formula & symmetry & method & result \\
\hline
Fe6La3SiGe2 & C2/m & r²SCAN & volume 19 Å³/atom \\
boron monoselenide & Fmm2 & r²SCANh & calculated smallest direct gap 3.965 eV \\
In2AlPSb2 & I-4m2 & LDA & bulk modulus 56 GPa \\
Ca4AsSbO & I4mm & r²SCAN+D3(BJ) & static dielectric constant 18 \\
AgAuMg2 & I-4m2 & LAK & density of states within about 0.2 eV of the Fermi level 0.196 states/eV per atom; mean Fermi velocity 11.37 10⁵ m/s; energy relative to the Fm-3m structure 57.62 meV/atom \\
Ta3TiC2 & P3m1 & SevenNet-0 (machine-learned potential) & formation energy -0.7 eV/atom \\
Ga2Te4S & C2/m & r²SCAN+D3(BJ) & electron effective mass 0.35 m_e \\
AuCs3I2 & I4/mmm & HSE06 & volume 58 Å³/atom \\